DFT results

With HSE06-D3(BJ)//r2SCAN+rVV10, we obtain for the reaction O-H* + Ni(dmap)2 → O-Ni(dmap)* + Hdmap (Ni(dmap)2 = bis(1-dimethylamino-2-propoxo)nickel) on amorphous SiO2 with 4.1×10¹⁴ OH/cm² (lateral cell area: 1.45 nm²) (remark: not checked against measurements; one patch of a glass that a learned potential made; the slab has a lower form) a reaction energy (from the separated reactants to the adsorbed products) of -2.10 eV, a reaction energy (from the separated reactants to the separated products) of -0.78 eV and a desorption energy of the gaseous product of 1.32 eV.
Calculations on the reaction C8H20NSi* + H2 → SiMe2(nBu)(NMe2) + H* at a full inhibitor layer of butyl(dimethylamino)dimethylsilane (bound by SiMe2(nBu)(NMe2) → SiC8H20N* + ½ H2; 2.0 per nm²) on bare molybdenum(110) (lateral cell area: 1.54 nm²) with r2SCAN+rVV10 yield a H-C distance at the transition state (a bond that the reaction forms) of 1.37 Å, a H-H distance at the transition state (a bond that the reaction breaks) of 2.93 Å, a C-Mo distance at the transition state (a bond that the reaction breaks, shorter of two) of 2.44 Å, a C-Mo distance at the transition state (a bond that the reaction breaks, longer of two) of 2.68 Å, a N-Mo distance at the transition state (a bond that the reaction breaks) of 2.56 Å and a lower bound on the transition state's imaginary frequency of 1048 cm-1.
Calculations on the reaction [C6H6N]* + Hf(OiPr)4 → OiPr* + [C6H6N]Hf(OiPr)3 (Hf(OiPr)4 = tetraisopropoxohafnium) at a full inhibitor layer of aniline (bound by aniline + OH* → C6H6N* + H2O; 4.2 per nm²), less one molecule per cell, on amorphous HfO2 with 6.7×10¹⁴ OH/cm² (cell footprint 1.19 nm², gas pressure set to 10 Pa) with transition-state theory on optB88-vdW//r2SCAN+rVV10 (remark: not checked against measurements; crowded by its periodic images; from a constrained structure, not a true saddle; in the adsorbed product the ligand only bridges to the surface; one patch of a glass that a learned potential made; the separated products may be too high; with estimated vibrations) yield a log10 of the net rate per site in s⁻¹, ignoring competing reactions (150 °C) of -0.5, a log10 of the net rate per site in s⁻¹, ignoring competing reactions (250 °C) of -0.1 and a log10 of the net rate per site in s⁻¹, ignoring competing reactions (350 °C) of -0.9.
Calculations on the reaction [C6H6N]* + Si2Cl6 → Cl* + [C6H6N]Si(SiCl3)Cl2 at a full inhibitor layer of aniline (bound by aniline → C6H6N* + ½ H2; 5.4 per nm²), less one molecule per cell, on bare copper(111) (cell footprint 1.48 nm², gas pressure set to 10 Pa) with transition-state theory on rev-vdW-DF2//r2SCAN+rVV10 (remark: not checked against measurements; a higher saddle may lie on the way; a lower path may exist; from a constrained structure, not a true saddle; the top may be a constrained point on the way into the layer; with estimated vibrations) yield a log10 of the rate constant of the reaction from the adsorbed state in s⁻¹ (400 °C) of -7.1.
Calculations on the reaction Ru(cymene)(chd) → Ru(chd)* + cymene* (Ru(cymene)(chd) = (1,3-cyclohexadiene)(p-cymene)ruthenium) at a full inhibitor layer of bis(dimethylamino)dimethylsilane (bound by SiMe2(NMe2)2 → SiC4H12N* + C2H6N*; 1.1 per nm²) on clean TiN(100) surface (cell footprint 1.78 nm², gas pressure set to 10 Pa) with transition-state theory on r2SCAN+rVV10 (remark: not checked against measurements; from a constrained structure, not a true saddle; its electronic state is in doubt; the final products' energy is unknown; with estimated vibrations) yield a log10 of the net rate per site in s⁻¹, ignoring competing reactions (150 °C) of -52.6, a log10 of the net rate per site in s⁻¹, ignoring competing reactions (250 °C) of -43.1 and a log10 of the net rate per site in s⁻¹, ignoring competing reactions (350 °C) of -36.5.
Calculations on the reaction MoCl5 → MoCl4* + Cl* at a full inhibitor layer of aniline (bound by aniline → C6H6N* + ½ H2; 2.7 per nm²) on bare W(110) (1.48 nm² cell) with optB88-vdW//r2SCAN+rVV10 (remark: not checked against measurements; from a constrained structure, not a true saddle; the inhibitors move aside, over an unknown barrier) yield a transition-state energy (relative to the separated reactants) of -3.72 eV, an activation barrier (from the adsorbed state) of 0.14 eV and a shift of the transition-state energy by the inhibitor (inhibited less uninhibited surface, each at its best site) of 2.27 eV.
Calculations on H2O adsorbed on a full inhibitor layer of (dimethylamino)trimethylsilane (bound by SiMe3(NMe2) + H* → SiC3H9* + C2H7N; 2.8 per nm²) on w-CoO(0001) with a bridging OH density of 5.7 × 10¹⁴ cm⁻² (Co native oxide model) (lateral cell area: 1.40 nm²) with optB88-vdW//r2SCAN+rVV10 (remark: r2SCAN+rVV10 missed its lab check on layers' densities and losses; includes a rearrangement of the surface; this method nearly closes the oxide's gap) yield a molecular adsorption energy (negative if bound) of -0.49 eV.
Calculations on the reaction O-H* + MoO2(acac)2 → O-MoO2(acac)* + Hacac (MoO2(acac)2 = bis(acetylacetonato)dioxomolybdenum) at a full inhibitor layer of (dimethylamino)trimethylsilane (bound by SiMe3(NMe2) + H* → SiC3H9* + C2H7N; 2.7 per nm²), less one molecule per cell, on amorphous Al2O3 with 7.2×10¹⁴ OH/cm² (cell footprint 1.11 nm², gas pressure set to 10 Pa) with transition-state theory on rev-vdW-DF2//r2SCAN+rVV10 (remark: not checked against measurements; one patch of a glass that a learned potential made; the slab has a lower form; with estimated vibrations) yield a log10 of the reverse rate constant in s⁻¹ (250 °C) of 1.1, a Arrhenius activation energy of desorption of the gaseous product (250 °C) of 0.63 eV, a log10 of the rate constant of desorption of the gaseous product in s⁻¹ (250 °C) of 11.9 and a log10 of the reaction probability per collision (250 °C) of -4.7.
With transition-state theory on optB88-vdW//r2SCAN+rVV10, we obtain for the reaction HfCp(NMe2)3 → Hf(C5H5)(NMe2)2* + NMe2* (HfCp(NMe2)3 = (cyclopentadienyl)tris(dimethylamido)hafnium) at a full inhibitor layer of 1-octanethiol (bound by OctSH → C8H17S* + ½ H2; 5.7 per nm²) on bare ruthenium(0001) (cell footprint 1.57 nm², gas pressure set to 10 Pa) (remark: not checked against measurements; a structure isn't fully relaxed; a surface atom is drawn up, over an unknown barrier; from a constrained structure, not a true saddle; the inhibitors move aside, over an unknown barrier; with estimated vibrations) a log10 of the rate constant of the reaction from the adsorbed state in s⁻¹ (250 °C) of -65.4.
With r2SCAN+rVV10, we obtain for the reaction SiMe2(NMe2)2 → C6H17N2Si* + H* (by C-H scission, with the H going to the surface's N; SiMe2(NMe2)2 = bis(dimethylamino)dimethylsilane) on bare cubic TaN(100), distorted (1.54 nm² cell) (remark: not checked against measurements; a structure isn't fully relaxed; the ideal slab's distortion is peculiar to this cell) a reaction energy (from the separated reactants to the adsorbed products) of -2.21 eV.
With transition-state theory on HSE06-D3(BJ)//r2SCAN+rVV10, we obtain for the reaction N-H* + Hf(NMe2)4 → N-Hf(NMe2)3* + HNMe2 (Hf(NMe2)4 = tetrakis(dimethylamido)hafnium) at a full inhibitor layer of benzoic acid (bound by PhCOOH + NH2* → C7H5O2* + NH3; 4.3 per nm²) on amorphous Si3N4 with 4.3 NH2 and 4.3 NH per 100 Å² of surface (cell footprint 1.16 nm², gas pressure set to 10 Pa) (remark: not checked against measurements; from a constrained structure, not a true saddle; its edge-sharing tetrahedra may be unusually reactive; one patch of a glass that a learned potential made; the slab has a lower form; with estimated vibrations) a Arrhenius activation energy of the reaction from the adsorbed state (250 °C) of 8.49 eV, a log10 of the rate constant of the reaction from the adsorbed state in s⁻¹ (250 °C) of -73.2 and a log10 of the reaction probability per collision (250 °C) of -85.7.
With transition-state theory on rev-vdW-DF2//r2SCAN+rVV10, we obtain for the reaction Mo(C6H6)2 → Mo(C6H6)* + C6H6 on amorphous TiO2 with 4.1×10¹⁴ OH/cm² (cell footprint 1.46 nm², gas pressure set to 10 Pa) (remark: this method missed its lab check on sticking probabilities; a lower path may exist; a spin crossing wasn't calculated; its electronic state is in doubt; one patch of a glass that a learned potential made; the saddle covers only part of the step; the saddle may be that of another motion) a log10 of the reverse rate constant in s⁻¹ (250 °C) of 9.9.
With rev-vdW-DF2//r2SCAN+rVV10, we obtain for the reaction Ge2H6 → GeH2(GeH3)* + H* (opening one of the surface's Si-Si bonds) on Si(110) slab with one H adsorbed on each Si atom of the top layer (lateral cell area: 1.25 nm²) (remark: r2SCAN+rVV10 missed its lab check on barriers; a higher saddle may lie on the way; other bonds change too) an activation barrier (from the adsorbed state) of 2.24 eV and a transition-state energy (relative to the separated reactants) of 1.99 eV.
Calculations on the reaction C2H3O2* + H2 → AcOH + H* at a full inhibitor layer of acetic acid (bound by AcOH → C2H3O2* + ½ H2; 6.8 per nm²) on bare cobalt(0001) (cell footprint 1.47 nm², gas pressure set to 10 Pa) with transition-state theory on rev-vdW-DF2//r2SCAN+rVV10 (remark: r2SCAN+rVV10 missed its lab check on layers' densities and losses; includes a rearrangement of the surface; other bonds change too) yield a log10 of the net rate per site in s⁻¹, ignoring competing reactions (150 °C) of -0.4, a log10 of the net rate per site in s⁻¹, ignoring competing reactions (250 °C) of 0.2, a log10 of the net rate per site in s⁻¹, ignoring competing reactions (350 °C) of 0.6 and a log10 of the net rate per site in s⁻¹, ignoring competing reactions (450 °C) of 0.9.